Computed values

Within SCAN, Nb5Mo3 (space group P4/mmm) (at 20 GPa) (remark: doubtful: the k-mesh, or the interpolation on it, may be too coarse) is found to have a near-Fermi-level density of states (DOS, window half-width ≈ 0.2 eV) of 0.674 states/eV per atom.
BaLaCuS2Se (space group Cmcm) ((100)-plane biaxial strain: -1.5%) was studied in SevenNet-l3i5 (machine-learned potential), where its strain energy equals 3.182 meV atom⁻¹ and its average in-plane normal stress (+ tensile, − compressive) equals -1.290 GPa.
ScBiO4 (space group Cmmm) was studied in r2SCAN meta-GGA (remark: doubtful: two programs disagree under PBEsol), where its E_onset (α = 10 μm⁻¹) equals 2.587 eV and its imaginary refractive index (193 nm) equals 1.456.
Ba2MgBi2 (space group Cmc21) was studied in DFT-LDA, where its calculated band-gap energy equals 0.38 eV.